DFT results

## pristine TiN(100), reaction WF6 → WF5* + F* at a full inhibitor layer of bis(dimethylamino)dimethylsilane (bound by SiMe2(NMe2)2 → SiC4H12N* + C2H6N*; 1.1 per nm²), 1.78 nm² cell
r2SCAN+rVV10 results
reacting W-F distance at the transition state: 2.96 angstrom
reacting W-Ti distance at the transition state: 2.68 angstrom
reacting F-Ti distance at the transition state: 1.99 angstrom